DFT results

Formula; Symmetry; Functional; Result
Mn₄Se₂S₃; C2/m; DFT (r2SCAN); bulk modulus 60 GPa
Rb2PuI2Cl4; C2/m; r²SCAN+rVV10; sizes of spin moments (with spin-orbit coupling, Pu) 3.73 μB